chalcopyrite ZnGeSb₂, (001) biaxial strain, ε = -1.5%
functional: DFT (r2SCAN)
lowest optical-branch frequency at the BZ center (negative for an imaginary mode): 53.53 cm⁻¹

CdHg₄SeS₂Te₂ (space group Cm, No. 8)
functional: Stillinger-Weber (force field)
average volume per atom: 28.9 Å^3/atom

Ba₄AlGa₃O₁₀ (space group Fmm2, No. 42)
functional: DFT (r2SCAN)
lowest optical-branch frequency at the BZ center (negative for an imaginary mode): -235.2 cm⁻¹
mean electronic dielectric constant ε∞: 4.055
static refractive index n(0) averaged over directions: 2.014

CdIn₂SiO₆ (space group R3̄, No. 148)
functional: DFT-PBEsol
ΔHf: -1.80 eV atom⁻¹

PtGe (space group P3m1), on the lattice of SnGe
functional: vdW-DF3-opt1
density of states within about 0.2 eV of the Fermi energy: 0.896 states/eV per atom

KNa₅H₄F₂ (space group Cmmm, No. 65)
functional: hybrid DFT (HSE06)
electron effective mass m*: 1.00 mₑ

MoN2 (space group P-6m2), -3% biaxial strain in the (0001) plane, other dimensions held
functional: B1WC
energy relative to the unstrained structure: 45.77 meV per atom
average of the two in-plane principal stresses (tension taken as positive): -27.63 GPa

ordered GaAs₀.₅Sb₀.₅ (space group P3m1, No. 156), pressurized to 4 GPa
functional: r2SCAN0
calculated VBM–CBM gap: 1.09 eV
observed: GaAs0.5Sb0.5 (alloy, F-43m) at ambient pressure: band gap = 0.81 eV

W2SiGe3 (space group Amm2)
functional: DFT (LDA)
remark: doubtful: it includes the strain energy of another functional's geometry
ΔHf: -0.07 eV atom⁻¹

L21 TiCo₂Si
functional: hybrid DFT (HSE06)
calculated VBM–CBM gap: 0.00 eV

Nb₁₁Ru (space group Immm, No. 71)
functional: DFT-PBEsol
remark: without LO-TO splitting
highest phonon wavenumber at q = 0 (without LO–TO splitting): 242 cm⁻¹

Ca₂Co₃Zn (space group R3̄m, No. 166)
functional: PBEsol+DMFT
calculated VBM–CBM gap: 0.00 eV

Mo₃AsP₂ (space group P6̄m2, No. 187), same cell size and shape as Ta₃AsP₂
functional: DFT-PBEsol
electrical resistivity at 300 K: 17.9 micro-ohm cm

AlB4N5 (space group I-4m2)
functional: DFT (r2SCAN)
direction-averaged hole mass mh (harmonic mean): 0.935 mₑ

Y₃GaAl₂N₆ (space group P3m1, No. 156)
functional: MACE-MPA-0 (machine-learned potential)
bulk elastic modulus: 121 GPa

TiMo₇ (space group P4/mmm, No. 123), (001) biaxial strain, ε = -2%
functional: DFT-PBEsol
lowest optical-branch frequency at the BZ center (negative for an imaginary mode): 159.6 cm⁻¹